Calculated properties

DFT (r2SCAN) predicts that K3CuZn2As3 (P-62m) has a V/N of 25.9 Å³/atom. hybrid DFT (HSE06) gives LiAcTeF₂ (R3̄m) a V/N of 20.4 Å³/atom. DFT (r2SCAN) gives the Na-Pt-In compound Na₂PtIn (F4̄3m) a V/N of 19.6 Å³/atom. DFT (r2SCAN) predicts that the titanium palladium antimonide Ti₆PdSb (Fm3̄m) has a V/N of 16.9 Å³/atom. hybrid DFT (HSE06) gives Lu2HfO4F2 (P-3m1) a V/N of 11.9 Å³/atom. r²SCAN+rVV10 predicts that the lead tin telluride Pb₄SnTe₅ (R3̄m) has a V/N of 33.7 Å³/atom. r²SCAN+rVV10 predicts that KLi₂WO₃F₃ (Immm) has a V/N of 12.3 Å³/atom. r²SCAN+rVV10 gives Sn2TaO2F5 (P-1) (no spin) a V/N of 17.4 Å³/atom. DFT (r2SCAN) gives AuCl (gold(I) chloride) (I4₁/amd) a V/N of 25.9 Å³/atom. DFT-PBE predicts that Rb₂GeBr₆ (Fm3̄m) has a V/N of 35.0 Å³/atom. r²SCAN+rVV10 gives ZnICl (Pmm2) a V/N of 29.8 Å³/atom. hybrid DFT (HSE06) gives the potassium yttrium copper phosphide KYCu₂P₂ (P6₃/mmc) a V/N of 20.4 Å³/atom.